DFT results

Mo at the Σ5 (001) twist grain boundary in fcc Rh, substituting for Rh, 2.77 solute atoms per nm² by r2SCAN (remark: the solute changed the boundary's structure) → shortest Mo-Rh contact 2.60 Å, QTAIM (Bader) atomic charge of the Mo solute 1.10 e, expansion normal to the boundary relative to the clean boundary 0.01 Å